Compound	Space group	Functional	Reflectance (450 nm) [%]	Reflectance (550 nm) [%]	Reflectance (633 nm) [%]	Reflectance (650 nm) [%]
Ti3NbRu4	Pmmm	r²SCAN	64	58	57	57